First-principles data

According to hybrid DFT (HSE06), a neutral Hf vacancy in a sheet of HfZrS2Te2 (36-atom cell) has a WF of 6.2 eV.

According to r²SCAN+SOC, Pb substituting for Ga in Hf2Mn3Ga (P63/mmc) (1 in 6) (remark: doubtful: it includes the strain energy of another functional's geometry) has a substitutional energy of 2.3 eV.

According to HSE12s, the (11-20) surface of RbHS (R3m) (12.9 Å film) (remark: doubtful: it includes the strain energy of another functional's geometry) has a surface energy σ of 0.2 J/m2.

At the DFT (r2SCAN) level, a neutral Rh-on-Ga antisite (next to 3 Pd, 2 Rh and 6 Ti) in Ti2RhPdGa2 (P-6m2) (36-atom cell) shows a mean radial displacement of the defect's first coordination shell (positive outward) of -0.017 Å and a greatest distance moved by any host atom of 0.139 Å.

According to DFT-PBEsol, the palladium sulfide (11-20) surface (#194) (film thickness 7.2 Å) has a mean density of states in a window of roughly ±0.2 eV centred on EF of 0.562 states/eV per atom.

According to DFT-PBEsol, a neutral O vacancy (site 1 of 2) in LiBC2O4F2 (Cmcm) (40-atom cell, from the pure elements) has a defect formation energy of 5.0 eV.

At the SOGGA level, the Y4SiAs2Se (100) surface (#119) (film thickness 8.6 Å) shows a mean density of states in a window of roughly ±0.2 eV centred on EF of 0.157 states/eV per atom.

According to DFT-PBEsol, the ordered Sn0.25Ge0.75 (100) surface (#10) (hydrogen-terminated film, 13.6 Å thick) (remark: doubtful: a label or description may not fit the structure that was computed) has a WF of 4.4 eV.